When MgCuAgHfTe₄ (I-4) is calculated with r²SCAN, the mean clamped-ion dielectric constant is 7.925 and the mean long-wavelength refractive index is 2.815. We ran r2SCAN+D4 on SrLuAuS₃ (Cmcm) and found that its mean clamped-ion dielectric constant is 6.444 and its mean long-wavelength refractive index is 2.538. When ilmenite zinc metastannate is calculated with r2SCAN+D3(BJ)-ATM, the mean clamped-ion dielectric constant is 4.242, the mean long-wavelength refractive index is 2.060 and the signed birefringence (nε − nω) is -0.071. We ran GGA-PBEsol on NaBeP (P4/nmm) and found that its mean clamped-ion dielectric constant is 7.532 and its mean long-wavelength refractive index is 2.744. When Bi₂SO₆ (Ccce) is calculated with r2SCAN+D3(BJ)-ATM, the mean clamped-ion dielectric constant is 4.796 and the mean long-wavelength refractive index is 2.190. We ran r²SCAN on NaScBi₂O₆ (R3) (ε_biax = +3% in the (0001) plane, all other strains zero) (remark: doubtful) and found that its mean clamped-ion dielectric constant is 6.226 and its mean long-wavelength refractive index is 2.495. When unstrained Nb2O5 (B, C2/c) is measured, the refractive index is 2.64 (at 632.8 nm). When R-Nb2O5 (C2/m) (-3% uniaxial strain along [001]) is calculated with SG4, the mean clamped-ion dielectric constant is 5.584 and the mean long-wavelength refractive index is 2.363. When RbNaCdTe₂ (I-4m2) is calculated with GGA-PBEsol (remark: doubtful), the mean clamped-ion dielectric constant is 6.408, the directionally averaged lattice thermal conductivity κL at room temperature is 0.618 W m-1 K-1, the 300 K lattice thermal conductivity (LTC) transverse to the c axis is 0.723 W m-1 K-1, the lattice thermal conductivity parallel to c (300 K) is 0.407 W m-1 K-1, the orientation-averaged phonon thermal conductivity at room temperature for isotopically pure material is 0.620 W m-1 K-1 and the mean long-wavelength refractive index is 2.531. When CsK₃Ag₂Sb₂ (Pm) is calculated with GGA-PBEsol (remark: doubtful), the mean clamped-ion dielectric constant is 7.451 and the mean long-wavelength refractive index is 2.730. We ran GGA-PBEsol on Si₂SeO₃ (C2) and found that its mean clamped-ion dielectric constant is 3.119 and its mean long-wavelength refractive index is 1.766. We ran r²SCAN on CaMgC₄ (Cmmm) and found that its mean clamped-ion dielectric constant is 3.639 and its mean long-wavelength refractive index is 1.908. When CaCu₂Se₂ (P-3m1) is calculated with GGA-PBEsol (remark: doubtful), the mean clamped-ion dielectric constant is 10.28 and the mean long-wavelength refractive index is 3.206. We ran r²SCAN on MgZnHfO₄ (Cm) and found that its mean clamped-ion dielectric constant is 3.521 and its mean long-wavelength refractive index is 1.876. When SrZnTeO₅ (C2/c) is calculated with GGA-PBEsol, the mean clamped-ion dielectric constant is 4.033 and the mean long-wavelength refractive index is 2.008. We ran AM05+U on Sc2ZnO4 (R3m) and found that its mean clamped-ion dielectric constant is 4.394, its mean long-wavelength refractive index is 2.096 and its signed birefringence (nε − nω) is -0.053. We ran EV93 on HfThBr₈ (I-4m2) and found that its mean clamped-ion dielectric constant is 4.578, its mean long-wavelength refractive index is 2.139 and its signed birefringence (nε − nω) is -0.157. When YAl₃O₆ (R-3) is calculated with GGA-PBEsol, the mean clamped-ion dielectric constant is 3.483, the mean long-wavelength refractive index is 1.866 and the signed birefringence (nε − nω) is -0.114. Experimentally, unstrained Zn2SiO4 (willemite, R-3) has a refractive index of 1.691 (at 589 nm). When zinc silicate-III (Pnma) (biaxially strained by +1% in the (010) plane) is calculated with r2SCAN+D3(BJ)-ATM, the mean clamped-ion dielectric constant is 2.987 and the mean long-wavelength refractive index is 1.728. We ran GGA-PBEsol on Pb₂Sb₂O₄IBr (Pm) and found that its mean clamped-ion dielectric constant is 5.845 and its mean long-wavelength refractive index is 2.418. When Rb3LuBr5Cl (P1) is calculated with GGA-PBEsol, the mean clamped-ion dielectric constant is 2.794 and the mean long-wavelength refractive index is 1.671. We ran r²SCAN on Ba₂ZnF₆ (P-3m1) (uniaxially strained by +0.75% along [0001]) and found that its mean clamped-ion dielectric constant is 2.571, its mean long-wavelength refractive index is 1.603 and its signed birefringence (nε − nω) is -0.003. We ran GGA-PBEsol on Sn₂SeS₃ (R-3m) (biaxially strained by +2.4% in the (0001) plane) (remark: doubtful) and found that its mean clamped-ion dielectric constant is 7.972 and its mean long-wavelength refractive index is 2.823. When K2AgSb (Cmcm) is calculated with GGA-PBEsol, the mean clamped-ion dielectric constant is 7.569 and the mean long-wavelength refractive index is 2.751. We ran r2SCAN+D3(BJ) on K₂GeBr₄ (C2/m) (ε_biax = +1% in the (001) plane, all other strains zero) and found that its mean clamped-ion dielectric constant is 3.675 and its mean long-wavelength refractive index is 1.917. When Mg₂Zn₃STe₄ (R3m) is calculated with GGA-PBEsol (remark: doubtful), the mean clamped-ion dielectric constant is 7.316, the directionally averaged lattice thermal conductivity κL at room temperature is 2.125 W m-1 K-1, the 300 K lattice thermal conductivity (LTC) transverse to the c axis is 2.186 W m-1 K-1, the lattice thermal conductivity parallel to c (300 K) is 2.003 W m-1 K-1, the orientation-averaged phonon thermal conductivity at room temperature for isotopically pure material is 2.155 W m-1 K-1 and the mean long-wavelength refractive index is 2.705. We ran r2SCAN+D4 on AgAlSiTe2Se2 (C2) and found that its mean clamped-ion dielectric constant is 7.351 and its mean long-wavelength refractive index is 2.711. We ran GGA-PBEsol on Rh₄Sb₃AsSe₄ (R3) (remark: doubtful) and found that its mean clamped-ion dielectric constant is 22.79 and its mean long-wavelength refractive index is 4.774. We ran GGA-PBEsol on BaLaNaS₃ (Cmcm) and found that its mean clamped-ion dielectric constant is 5.560 and its mean long-wavelength refractive index is 2.358. We ran r²SCAN on La₂HfZrO₇ (Cm) and found that its mean clamped-ion dielectric constant is 3.547 and its mean long-wavelength refractive index is 1.883. When ScGa₄AlAs₆ (P3m1) is calculated with r²SCAN (remark: doubtful), the mean clamped-ion dielectric constant is 10.59 and the mean long-wavelength refractive index is 3.255. When NaBiHf₂O₆ (R3) is calculated with r2SCAN+D3(BJ)-ATM, the mean clamped-ion dielectric constant is 4.614, the mean long-wavelength refractive index is 2.148 and the signed birefringence (nε − nω) is -0.082. When NaGaBr₃ (C2/m) is calculated with GGA-PBEsol, the mean clamped-ion dielectric constant is 3.040 and the mean long-wavelength refractive index is 1.744.